Cr2Zn (I4/mmm), using the Cr2Al cell parameters
functional: LDA
DOS within ~0.2 eV of EF: 0.808 states/eV per atom
average vF: 2.181 10⁵ m/s